DFT results

| Compound | Symmetry | System | Theory | Formation enthalpy [eV atom⁻¹] | lab value |
|---|---|---|---|---|---|
| SnCl2 | P-3m1 | - | r2SCAN+rVV10 | -1.12 | SnCl2 (Pnma): formation enthalpy -333 kJ/mol, or -1.15 eV/atom (298 K) |
| Li4IrGe | Immm | - | r2SCAN meta-GGA | -0.35 | - |
| TiNbAu | P4/nmm | - | r2SCAN meta-GGA | -0.32 | - |
| K4PdH4Te | P4/mmm | - | r2SCAN meta-GGA | -0.61 | - |
| YRuSiF | P4/nmm | - | GGA-PBE | -1.82 | - |
| NaSrNi2N2 | P-4m2 | - | r2SCAN meta-GGA | -0.34 | - |
| LaRu3Si2 | P6/mmm | - | r2SCAN meta-GGA | -0.69 | - |
| HfAl2 | Cmmm | - | GGA-PBEsol | -0.44 | - |
| ZrZnAl2 | I4/mmm | - | r2SCAN meta-GGA | -0.42 | - |
| Pm3SnSe2 | Immm | - | r2SCAN+rVV10 | -1.76 | - |
| silicon monotelluride | R3m | NM calculation | r2SCAN+rVV10 | 0.24 | - |
| SrPtGa4Si2 | R-3m | - | r2SCAN+rVV10 | -0.41 | - |
| BiBrF2 | P21/m | - | r2SCAN+rVV10 | -1.96 | - |
| CsAc(CO3)2 | R-3m | - | r2SCAN meta-GGA | -2.28 | - |
| Ca2OsH7 | Fmm2 | - | r2SCAN meta-GGA | -0.45 | - |
| Li2CaSn2 | I4/mmm | - | GGA-PBE | -0.45 | - |